Computed values

crystal & symmetry & measured & method & remark & result \\
\hline
Li3LuAs2 & P-3m1, No. 164 & - & GGA-PBEsol & - & second-order elastic constant C44 52.27 GPa; ν (Hill average) 0.167; longitudinal acoustic velocity (polycrystalline average) 4.667 km s⁻¹; S-wave velocity of the polycrystalline material 2.950 km s⁻¹; θD^el 380.1 K \\
BaMgCd & P-6m2, No. 187 & - & PET-OMAD-S (machine-learned potential) & - & second-order elastic constant C44 9.98 GPa; ν (Hill average) 0.304; longitudinal acoustic velocity (polycrystalline average) 2.640 km s⁻¹; S-wave velocity of the polycrystalline material 1.401 km s⁻¹; θD^el 146.3 K \\
Ga4B3As7 & R3m, No. 160 & - & PET-OMAD-S (machine-learned potential) & - & second-order elastic constant C44 44.56 GPa; ν (Hill average) 0.254; HV (empirical estimate) 7.491 GPa; longitudinal acoustic velocity (polycrystalline average) 5.316 km s⁻¹; S-wave velocity of the polycrystalline material 3.055 km s⁻¹; θD^el 380.9 K \\
Hf2MoPd & Fm-3m, No. 225 & - & GGA-PBEsol & - & second-order elastic constant C44 74.41 GPa; ħω_p (directional average) 3.732 eV; direction-averaged ρλ 17.88 10⁻¹⁶ Ω m²; ν (Hill average) 0.309; longitudinal acoustic velocity (polycrystalline average) 4.580 km s⁻¹; S-wave velocity of the polycrystalline material 2.406 km s⁻¹ \\
Al2Ga4As3Sb3 & P3m1, No. 156 & - & GGA-PBEsol & - & second-order elastic constant C44 30.61 GPa; ν (Hill average) 0.261; HV (empirical estimate) 5.129 GPa; longitudinal acoustic velocity (polycrystalline average) 4.591 km s⁻¹; S-wave velocity of the polycrystalline material 2.611 km s⁻¹; θD^el 293.1 K \\
NaAgCdGeO4 & I-4, No. 82 & - & SevenNet-l3i5 (machine-learned potential) & - & second-order elastic constant C44 21.24 GPa; ν (Hill average) 0.382; longitudinal acoustic velocity (polycrystalline average) 4.482 km s⁻¹; S-wave velocity of the polycrystalline material 1.961 km s⁻¹; θD^el 265.5 K \\
Cd2Hg2Se3Te & P3m1, No. 156 & - & Stillinger-Weber (force field) & - & second-order elastic constant C44 19.52 GPa; ν (Hill average) 0.310; longitudinal acoustic velocity (polycrystalline average) 3.319 km s⁻¹; S-wave velocity of the polycrystalline material 1.741 km s⁻¹; θD^el 187.9 K \\
Hg2SnSiAs4 & I-4, No. 82 & - & PET-OMAD-S (machine-learned potential) & - & second-order elastic constant C44 31.65 GPa; ν (Hill average) 0.320; longitudinal acoustic velocity (polycrystalline average) 3.674 km s⁻¹; S-wave velocity of the polycrystalline material 1.892 km s⁻¹; θD^el 213.1 K \\
Mg2AuCu3 & R-3m, No. 166 & - & SevenNet-0 (machine-learned potential) & - & second-order elastic constant C44 27.87 GPa; ν (Hill average) 0.359; longitudinal acoustic velocity (polycrystalline average) 4.286 km s⁻¹; S-wave velocity of the polycrystalline material 2.009 km s⁻¹; θD^el 269.2 K \\
Mn2Al2Ge & P-3m1, No. 164 & - & MACE-MPA-0 (machine-learned potential) & - & second-order elastic constant C44 64.96 GPa; ν (Hill average) 0.272; longitudinal acoustic velocity (polycrystalline average) 5.792 km s⁻¹; S-wave velocity of the polycrystalline material 3.241 km s⁻¹; θD^el 433.5 K \\
CdHg2ZnTe4 & P3m1, No. 156 & - & GGA-PBEsol & - & second-order elastic constant C44 12.82 GPa; ν (Hill average) 0.343; longitudinal acoustic velocity (polycrystalline average) 3.013 km s⁻¹; S-wave velocity of the polycrystalline material 1.472 km s⁻¹; θD^el 153.9 K \\
BaSrCd2O2S2 & P3m1, No. 156 & - & MACE-MPA-0 (machine-learned potential) & - & second-order elastic constant C44 18.95 GPa; ν (Hill average) 0.329; longitudinal acoustic velocity (polycrystalline average) 3.926 km s⁻¹; S-wave velocity of the polycrystalline material 1.981 km s⁻¹; θD^el 231.2 K \\
HgCd3S2Te2 & P3m1, No. 156 & - & Stillinger-Weber (force field) & - & second-order elastic constant C44 23.15 GPa; ν (Hill average) 0.290; longitudinal acoustic velocity (polycrystalline average) 3.612 km s⁻¹; S-wave velocity of the polycrystalline material 1.963 km s⁻¹; θD^el 212.0 K \\
Zn6SnO8 & Fm-3m, No. 225 & - & GGA-PBEsol & - & second-order elastic constant C44 75.03 GPa; ν (Hill average) 0.327; longitudinal acoustic velocity (polycrystalline average) 5.917 km s⁻¹; S-wave velocity of the polycrystalline material 2.997 km s⁻¹; θD^el 454.2 K \\
CdMg5S5Se & P3m1, No. 156 & - & PET-OMAD-S (machine-learned potential) & - & second-order elastic constant C44 13.03 GPa; ν (Hill average) 0.370; longitudinal acoustic velocity (polycrystalline average) 5.198 km s⁻¹; S-wave velocity of the polycrystalline material 2.358 km s⁻¹; θD^el 276.5 K \\
KNaHgTe2 & I-4m2, No. 119 & - & DFT-LDA & - & second-order elastic constant C44 2.33 GPa; ν (Hill average) 0.374 \\
ScPd2AgGa2 & P-3m1, No. 164 & - & PET-OMat-S (machine-learned potential) & - & second-order elastic constant C44 30.35 GPa; ν (Hill average) 0.355; longitudinal acoustic velocity (polycrystalline average) 4.296 km s⁻¹; S-wave velocity of the polycrystalline material 2.038 km s⁻¹; θD^el 266.6 K \\
WRu3Si4 & R3 & - & SevenNet-l3i5 (machine-learned potential) & - & second-order elastic constant C44 52.29 GPa; ν (Hill average) 0.340; longitudinal acoustic velocity (polycrystalline average) 5.270 km s⁻¹; S-wave velocity of the polycrystalline material 2.596 km s⁻¹; θD^el 363.5 K \\
Mg2InSbO6 & R3 & - & PET-OMat-S (machine-learned potential) & - & second-order elastic constant C44 73.28 GPa; ν (Hill average) 0.280; longitudinal acoustic velocity (polycrystalline average) 6.738 km s⁻¹; S-wave velocity of the polycrystalline material 3.727 km s⁻¹; θD^el 545.5 K \\
WSnS4 & P-6m2, No. 187 & - & HSE06+D3(BJ) & - & second-order elastic constant C44 -87.20 GPa \\
In3Ga2Al2Sb7 & I-4m2 & - & PET-MAD-S 1.6+D3(BJ) (machine-learned potential) & - & second-order elastic constant C44 31.80 GPa; ν (Hill average) 0.285; HV (empirical estimate) 3.620 GPa; longitudinal acoustic velocity (polycrystalline average) 3.881 km s⁻¹; S-wave velocity of the polycrystalline material 2.126 km s⁻¹; θD^el 224.4 K \\
chalcopyrite CuTlSe2 & - & - & GGA-PBEsol & - & second-order elastic constant C44 27.26 GPa; maximum phonon frequency at Γ (simulation cell) 202.9 cm⁻¹; ν (Hill average) 0.350; longitudinal acoustic velocity (polycrystalline average) 3.408 km s⁻¹; S-wave velocity of the polycrystalline material 1.639 km s⁻¹; θD^el 187.2 K \\
manganese silicide (MnSi) & Pm-3m, No. 221 & MnSi (B20, P213): Debye temperature = 534 K (polycrystal, calorimetric, zero field, 2-18 K fit including magnetic spin-wave term, relaxation calorimetry) & r²SCAN & - & second-order elastic constant C44 151.7 GPa; ν (Hill average) 0.285; longitudinal acoustic velocity (polycrystalline average) 8.120 km s⁻¹; S-wave velocity of the polycrystalline material 4.452 km s⁻¹; θD^el 673.2 K \\
BaSrAsBr & R3m, No. 160 & - & PET-OMAD-S (machine-learned potential) & - & second-order elastic constant C44 8.22 GPa; ν (Hill average) 0.296; longitudinal acoustic velocity (polycrystalline average) 2.987 km s⁻¹; S-wave velocity of the polycrystalline material 1.608 km s⁻¹; θD^el 163.5 K \\
HfPdZn2 & F-43m, No. 216 & - & DFT-LDA & - & second-order elastic constant C44 61.14 GPa; ν (Hill average) 0.418 \\
MgGa2Al2 & I4/mmm, No. 139 & - & MACE-MPA-0 (machine-learned potential) & - & second-order elastic constant C44 5.82 GPa; ν (Hill average) 0.409; longitudinal acoustic velocity (polycrystalline average) 4.503 km s⁻¹; S-wave velocity of the polycrystalline material 1.767 km s⁻¹; θD^el 223.7 K \\
Pd3PtAg2S6 & P-3m1 & - & GGA-PBEsol & - & second-order elastic constant C44 14.45 GPa; maximum phonon frequency at Γ (simulation cell) 348.9 cm⁻¹; ΔH_mix relative to Pd2AgS3 (P-3m1) and Pt2AgS3 (P-3m1) -2.457 meV/atom; ν (Hill average) 0.367; longitudinal acoustic velocity (polycrystalline average) 3.761 km s⁻¹; S-wave velocity of the polycrystalline material 1.723 km s⁻¹ \\
AlBAsSb & R3m, No. 160 & - & SevenNet-0 (machine-learned potential) & doubtful: it relaxed to a cell whose proportions differ from the given one's by over 8% & second-order elastic constant C44 21.69 GPa; ν (Hill average) 0.385; HV (empirical estimate) 2.638 GPa; longitudinal acoustic velocity (polycrystalline average) 4.406 km s⁻¹; S-wave velocity of the polycrystalline material 1.903 km s⁻¹; θD^el 235.1 K \\
Ti4GaIn & P-6m2, No. 187 & - & HSE & - & second-order elastic constant C44 68.09 GPa; ν (Hill average) 0.265; longitudinal acoustic velocity (polycrystalline average) 5.990 km s⁻¹; S-wave velocity of the polycrystalline material 3.389 km s⁻¹; θD^el 435.4 K \\
Y6TeS12 & R-3 & - & PET-OMat-S (machine-learned potential) & - & second-order elastic constant C44 12.90 GPa; ν (Hill average) 0.420; longitudinal acoustic velocity (polycrystalline average) 4.429 km s⁻¹; S-wave velocity of the polycrystalline material 1.648 km s⁻¹; θD^el 192.9 K \\
In4AlAs5 & I-4m2, No. 119 & - & MACE-MPA-0+D3(BJ) (machine-learned potential) & - & second-order elastic constant C44 34.82 GPa; ν (Hill average) 0.335; HV (empirical estimate) 3.501 GPa; longitudinal acoustic velocity (polycrystalline average) 4.229 km s⁻¹; S-wave velocity of the polycrystalline material 2.107 km s⁻¹; θD^el 233.6 K \\
AuCuIn2Te4 & I-42m, No. 121 & - & PET-OMAD-S+D3(BJ) (machine-learned potential) & - & second-order elastic constant C44 18.82 GPa; ν (Hill average) 0.386; longitudinal acoustic velocity (polycrystalline average) 3.262 km s⁻¹; S-wave velocity of the polycrystalline material 1.405 km s⁻¹; θD^el 151.9 K \\